Q: What does RPBE give for the (110) surface plane of filled beta-manganese Mo$_3$Co$_2$N?
A: The RPBE-calculated oxygen adsorption energy ΔE_O* is -1.12 eV, the RPBE-calculated carbon adsorption energy ΔE_C* is 1.00 eV and the RPBE adsorption energy difference E$_{ads}$(C) − E$_{ads}$(O) is 2.12 eV.